Ca<sub>2</sub>ScN<sub>2</sub> [P-3m1] by DFT-r2SCAN → formation energy per atom -1.32 eV/atom
Cs<sub>2</sub>PbGe [Ibca] by DFT-r2SCAN → formation energy per atom -0.32 eV/atom
Zn<sub>2</sub>Si<sub>5</sub>O<sub>12</sub> [P2<sub>1</sub>2<sub>1</sub>2<sub>1</sub>] by DFT-r2SCAN → formation energy per atom -2.73 eV/atom
Sr6MgNiAg4 [Amm2] by DFT-r2SCAN → formation energy per atom -0.16 eV/atom